DFT results

According to CHGNet 0.3.0 (machine-learned potential), tetragonal NaNbO3 in P4/mbm (+2% biaxial strain in the (110) plane) has a strain energy of 11.34 meV/atom and an average in-plane stress (tensile positive) of 7.151 GPa.
According to PW91, a nanosheet of In2TeSe (uniaxially strained in-plane by +2%, normal to a shortest lattice vector) has a strain energy of 2.158 meV/atom and a uniaxial stress (tension positive) of 0.842 N/m.
According to PET-MAD-S 1.6 (machine-learned potential), scandium aluminum nitride (Sc4AlN5) in R-3m, rhombohedral ((0001)-plane biaxial strain: -3.6%, cell clamped out of plane) has a strain energy of 51.41 meV/atom and an average in-plane stress (tensile positive) of -23.27 GPa.
According to PET-MAD-S 1.6 (machine-learned potential), scandium tantalate in P2_1, monoclinic (uniaxial strain ∥ [100]: +1%, transverse dimensions constant) has a strain energy of 1.212 meV/atom and a stress along the uniaxial loading direction (positive for tension) of 3.548 GPa.